K2PdH6 (space group Fm-3m) was studied in r2SCAN, where its density equals 2.353 g/cm³, its mean distance to the nearest neighbour equals 1.912 Å, its lattice constant a equals 8.134 Å and its mean distance from the K site to its 12 nearest neighbours equals 2.904 Å.

tetragonal La2OS2 (space group P4/nmm, #129) was studied in r2SCAN+D3(BJ), where its density equals 4.963 g/cm³, its mean distance to the nearest neighbour equals 2.580 Å, its lattice constant a equals 4.092 Å, its lattice constant c equals 14.30 Å and its mean distance from the La site to its first shell of neighbours equals 2.652 Å.

cubic TiFe4Au (space group F-43m, #216) was studied in r2SCAN (remark: doubtful), where its density equals 9.652 g/cm³, its mean distance to the nearest neighbour equals 2.546 Å, its lattice constant a equals 6.856 Å and its mean distance from the Ti site to its 16 nearest neighbours equals 2.872 Å.

Within r2SCAN, tetragonal NbMo4Pt2Al (space group P-4m2, #115) is found to have a density of 11.83 g/cm³, a mean distance to the nearest neighbour of 2.542 Å, a lattice constant a of 4.949 Å, a lattice constant c of 5.123 Å and a mean distance from the Al site to its 14 nearest neighbours of 2.894 Å.

orthorhombic ScZrRuCu (space group Imm2, #44) was studied in PBEsol, where its density equals 7.538 g/cm³, its mean distance to the nearest neighbour equals 2.781 Å and its mean distance from Cu to its 8 nearest neighbours equals 2.782 Å.

tetragonal BiOBr (space group P4/nmm) was studied in PBEsol, where its density equals 7.996 g/cm³, its mean distance to the nearest neighbour equals 2.602 Å, its lattice constant a equals 3.905 Å, its lattice constant c equals 8.304 Å and its mean distance from the Bi site to its 4 nearest neighbours equals 2.321 Å. As measured, it has a density of 8.082 g/cm³ (tetragonal, E0_1 type) and a = 3.923, c = 8.105 Å (tetragonal).

Within r2SCAN, rhombohedral BeCd2ZnTe4 (space group R3m, #160) is found to have a density of 5.540 g/cm³, a mean distance to the nearest neighbour of 2.645 Å, a lattice constant a of 4.388 Å, a lattice constant c of 43.67 Å and a mean distance from the Te site to its first shell of neighbours of 2.689 Å.

Within r2SCAN, orthorhombic Al2S2Se (space group Imm2, #44) is found to have a density of 2.856 g/cm³, a mean distance to the nearest neighbour of 2.303 Å, a lattice constant a of 3.699 Å, a lattice constant b of 11.46 Å, a lattice constant c of 5.405 Å and a mean distance from the Al site to its 4 nearest neighbours of 2.304 Å.